DFT results

When a neutral sulfur self-interstitial (S(i)) in manganese thiochromite (Fd-3m) (pure-element reservoirs, 28-atom supercell) is calculated with PBEsol, the defect formation enthalpy ΔHf is 1.49 eV.

When a neutral Ti vacancy (12-fold site) in Ti2CSi (Pmm2) (under +0.8% of biaxial strain in the (001) plane (on the ordered crystal's own axes), 32-atom cell, from the pure elements) is calculated with PET-OMAD-S (machine-learned potential), the defect formation enthalpy ΔHf is 2.27 eV.

When a neutral titanium-on-zirconium antisite (Ti(Zr)) in Si4TiZr (Amm2) (pure-element reservoirs, 30-atom supercell) is calculated with PBEsol (remark: doubtful: it includes the strain energy of another functional's geometry), the defect formation enthalpy ΔHf is 0.60 eV.

When a neutral titanium self-interstitial (Ti(i)) in lead zirconate titanate 50/50 (Pm) (pure-element reservoirs, 30-atom supercell) is calculated with PBEsol, the defect formation enthalpy ΔHf is 1.58 eV.

We ran PBE+D3(BJ) on a neutral gallium-on-nitrogen antisite (Ga(N)) in AlAsGaN (P3m1) (pure-element reservoirs, 36-atom supercell) (remark: doubtful: it includes the strain energy of another functional's geometry) and found that its defect formation enthalpy ΔHf is 2.20 eV.

We ran LDA on a neutral Li vacancy (2-fold site) in Li3N (P6/mmm) (under +1% of biaxial strain in the (0001) plane, 32-atom cell, Li-rich) (remark: doubtful: it includes the strain energy of another functional's geometry) and found that its defect formation enthalpy ΔHf is 3.10 eV.

When a neutral vacancy on the sulfur sublattice (V(S)) (site 1 of 3) in HfS3TeZr (P3m1) (pure-element reservoirs, 24-atom supercell) is calculated with optB88-vdW (remark: doubtful: it includes the strain energy of another functional's geometry), the defect formation enthalpy ΔHf is 4.63 eV.

We ran PW91 on a neutral arsenic-on-phosphorus antisite (As(P)) in AlAsInP (Pmm2) (pure-element reservoirs, 32-atom supercell) (remark: doubtful: it includes the strain energy of another functional's geometry) and found that its defect formation enthalpy ΔHf is 0.12 eV.

When a neutral vacancy on the sulfur sublattice (V(S)) (site 3 of 8) in Mo2NbS8W (P1) (pure-element reservoirs, 24-atom supercell) is calculated with r2SCAN+D3(BJ), the defect formation enthalpy ΔHf is 3.75 eV.

We ran SevenNet-0+D3(BJ) (machine-learned potential) on a neutral Ga-on-Al antisite in Ga2AlN3 (I-4m2) (30-atom cell, from the pure elements) and found that its defect formation enthalpy ΔHf is 1.89 eV.

When a neutral carbon self-interstitial (C(i)) in CNZr2 (P4/nmm) (pure-element reservoirs, 32-atom supercell) is calculated with LDA (remark: doubtful: it includes the strain energy of another functional's geometry), the defect formation enthalpy ΔHf is 4.06 eV.

When a neutral hydrogen interstitial defect (H(i)) in In2NP (R3m) (pure-element reservoirs, 28-atom supercell) is calculated with PBEsol, the defect formation enthalpy ΔHf is -0.40 eV.

When a neutral In-on-As antisite (next to 3 Ga and 1 In) in InGaAs2 (P3m1) (36-atom cell, from the pure elements) is calculated with PET-OMat-S (machine-learned potential), the defect formation enthalpy ΔHf is 1.82 eV.

When a neutral tellurium-on-niobium antisite (Te(Nb)) in NbSe2Te2W (P3m1) (pure-element reservoirs, 24-atom supercell) is calculated with rev-vdW-DF2, the defect formation enthalpy ΔHf is 3.45 eV.

When a neutral O vacancy (next to 4 Mg and 2 Mn) in LiMg6MnO8 (P4/mmm) (32-atom cell, from the pure elements) is calculated with revPBE (remark: doubtful: it includes the strain energy of another functional's geometry), the defect formation enthalpy ΔHf is 4.50 eV.

We ran LDA on a neutral vacancy on the oxygen sublattice (V(O)) (site 3 of 4) in O7ScSi2Y (C2) (pure-element reservoirs, 33-atom supercell) and found that its defect formation enthalpy ΔHf is 6.08 eV.

We ran r2SCAN+SOC on a neutral vacancy on the hafnium sublattice (V(Hf)) in CHfMoN (P3m1) (pure-element reservoirs, 36-atom supercell) (remark: doubtful: it includes the strain energy of another functional's geometry) and found that its defect formation enthalpy ΔHf is 2.56 eV.

When a neutral antimony-on-arsenic antisite (Sb(As)) in Al2AsSb (R3m) (pure-element reservoirs, 28-atom supercell) is calculated with LDA (remark: doubtful: it includes the strain energy of another functional's geometry), the defect formation enthalpy ΔHf is 0.35 eV.

We ran PBE+D4 on a neutral S vacancy (site 1 of 3) in Cd5S3Se2 (R3m) (30-atom cell, from the pure elements) (remark: doubtful: it includes the strain energy of another functional's geometry) and found that its defect formation enthalpy ΔHf is 2.99 eV.

When a neutral Zn-on-Sc antisite in ScZnInO4 (R3m) (28-atom cell, from the pure elements) is calculated with LDA (remark: doubtful: it includes the strain energy of another functional's geometry), the defect formation enthalpy ΔHf is 6.73 eV.

We ran PBE on a neutral H interstitial in beta-Si3N4 (P63/m) (28-atom cell, Si-rich) (remark: doubtful) and found that its defect formation enthalpy ΔHf is 3.47 eV.

We ran PET-OMat-S (machine-learned potential) on a neutral selenium-on-gallium antisite (Se(Ga)) (site 2 of 2) in defect chalcopyrite mercury selenogallate (pure-element reservoirs, 35-atom supercell) and found that its defect formation enthalpy ΔHf is 3.09 eV.

We ran SevenNet-0 (machine-learned potential) on a neutral copper interstitial defect (Cu(i)) in hexagonal lanthanum(III) oxide (in-plane strain: +2% biaxial, plane: (0001), cell size: 30 atoms, μ_O at the O-rich limit) and found that its defect formation enthalpy ΔHf is 3.31 eV.

When a neutral vacancy on the niobium sublattice (V(Nb)) in Li2NbO6Ta (R3) (pure-element reservoirs, 40-atom supercell) is calculated with PBEsol, the defect formation enthalpy ΔHf is 17.89 eV.

We ran rVV10 on a neutral hydrogen interstitial defect (H(i)) in CdI2-type ferrous iodide (27-atom simulation cell, Fe-rich chemical potentials) and found that its defect formation enthalpy ΔHf is 0.87 eV.

When a neutral vacancy on the oxygen sublattice (V(O)) (site 2 of 4) in CaO8Ta2Zr (C2) (pure-element reservoirs, 24-atom supercell) is calculated with MACE-MPA-0 (machine-learned potential), the defect formation enthalpy ΔHf is 5.76 eV.

When a neutral vacancy on the silicon sublattice (v(Si)) in A15 trivanadium silicide (Pm-3n) (32-atom simulation cell, Si-rich chemical potentials) is calculated with MACE-MPA-0 (machine-learned potential), the defect formation enthalpy ΔHf is 4.40 eV.

When a neutral sodium-on-lithium antisite (Na(Li)) in Cl8Li2MnNa4 (I4/mmm) (pure-element reservoirs, 30-atom supercell) is calculated with r2SCAN (remark: doubtful: it includes the strain energy of another functional's geometry), the defect formation enthalpy ΔHf is -0.30 eV.

We ran RPBE on a neutral mercury self-interstitial (Hg(i)) in Hg3SSe3Te2Zn3 (P31m) (pure-element reservoirs, 36-atom supercell) (remark: doubtful: it includes the strain energy of another functional's geometry) and found that its defect formation enthalpy ΔHf is 2.51 eV.

We ran r2SCAN on a neutral tin-on-gold antisite (Sn(Au)) in AuCu3Sn4 (C2) (pure-element reservoirs, 32-atom supercell) (remark: doubtful: it includes the strain energy of another functional's geometry) and found that its defect formation enthalpy ΔHf is 1.81 eV.

We ran MACE-MPA-0 (machine-learned potential) on a neutral Mg-on-Zn antisite in MgZnO2 (R-3m) (under +2.4% of biaxial strain in the (0001) plane ({111} on the underlying cubic axes), 28-atom cell, from the pure elements) and found that its defect formation enthalpy ΔHf is -2.81 eV.

When a neutral O interstitial in InCuGa2O4 (P-6m2) (32-atom cell, from the pure elements) is calculated with PBE (remark: doubtful: it includes the strain energy of another functional's geometry), the defect formation enthalpy ΔHf is 0.21 eV.